Computed values

formula, symmetry, case, method, remark, electron affinity (EA) [eV], observed
Cd2ZnS2Se, Imm2, "(010) surface, 18.2 Å film", PBEsol, -, 4.44, -
In2Ga2P3As, R3m, "(11-20) surface, 4.1 Å film", HSE06, -, 3.35, -
Ge2SSe, Pmc2_1, "2D form, 3 layers", rVV10, doubtful, 3.58, -
hafnium zirconium oxide (HfZrO4), P2_1/m, "(010) facet, 7.1 Å film", PBEsol, -, 2.33, -
W2S3Se, Pm, "2D form, 1 layer", PBE+D3(BJ), -, 3.67, -
titanium telluride (TiTe2), R3m, "2D form, 2 layers", LDA, doubtful, 5.41, -
NaLiCl2, R-3m, "(11-20) surface, 7.5 Å film", r2SCAN, -, 1.29, -
Zn2SiO4, Pbam, "(010) facet, 4.7 Å film", PBE0, -, 2.32, -
beta-GaSe, -, "2D form, 4 layers", HSE06, -, 3.67, GaSe (phase not stated): electron affinity = 3.35 eV
indium telluride (InTe), R3m, "2D form, 2 layers", PBE+D3(BJ), -, 4.04, -
MgBe3O4, Cm, "(010) surface, 5.7 Å film", PBEsol+D3(BJ), -, 1.75, -
ScBaO2I, Cmcm, "(100) facet, 6.0 Å film", PBEsol, -, 3.80, -
diamond-cubic Ge, Fd-3m, "(111) surface, 10.0 Å film, hydrogen-capped", PBE, -, 4.18, -
scandium telluride (Sc2Te3), -, 2D form, PBEsol, -, 4.76, -
Cs2GeCl6, Fm-3m, "(111) facet, 17.7 Å film", revPBE, -, 4.23, -
BiCdS2Br, C2/m, "(010) facet, 4.0 Å film", r2SCAN, -, 3.85, -
zirconium selenide (ZrSe3), P2_1/m, "2D form, 2 layers", r2SCAN+rVV10, -, 5.36, -
2H-SnS2, P-3m1, "sheet, 1 layer", r2SCAN+D3(BJ), -, 5.16, SnS2 (P-3m1): electron affinity = 4.24 eV
Ca4PAsI2, C2/m, "(010) facet, 8.7 Å film", LDA, -, 2.23, -
gallium aluminum nitride (GaAlN2), P3m1, "(11-20) facet, 9.4 Å film", PBE+D3, -, 3.47, -
SnGeS2Se2, Pm, "sheet, 1 layer", rev-vdW-DF2, doubtful, 5.94, -
HfSSe, P3m1, "2D form, 3 layers", optB88-vdW, doubtful, 5.31, -
Bi3SbSeTe5, Cm, "2D form, 2 layers", PBE+D3(BJ), doubtful, 4.31, -
3R-WS2, R3m, "2D form, 3 layers", r2SCAN+D3(BJ), doubtful, 4.04, -
1T-SnSe2, P-3m1, "sheet, 1 layer", r2SCAN, -, 5.26, SnSe2 (P-3m1): electron affinity = 5.18 eV (n-type)
MgZnHgTe3, Imm2, "(100) surface, 4.5 Å film", PBEsol, -, 3.56, -
magnesium aluminum hydride (MgAl2H8), -, 2D form, HSE06@PBE, -, 2.69, -
Al2NP, R3m, "(11-20) facet, 8.6 Å film", PBEsol, -, 4.38, -
aluminum arsenide (AlAs), -, "(110) slab, about 14 Å thick", PBE0@PBE, -, 3.99, -
1T-HfS2, P-3m1, "2D form, 2 layers", LDA, -, 5.50, -
BiSbSeTe2, R3m, "sheet, 1 layer", RPBE+D3, -, 4.31, -
platinum palladium sulfide (PtPdS4), P2/m, "2D form, 2 layers", LDA, -, 5.52, -